With GGA-PBE, we obtain for K₂AlBZrO₆ (space group R3m, no. 160) (remark: doubtful: the cell and its end members may not have kept one structure) an energy relative to the composition-weighted average of K₂B₂ZrO₆ and K₂Al₂ZrO₆ in their R3̄m forms of 28.79 meV/atom. Calculations on bct carbon (101) (space group I4/mmm, no. 139) (10.8 Å thick hydrogen-passivated film) with GGA-PBE yield an IP of 2.95 eV.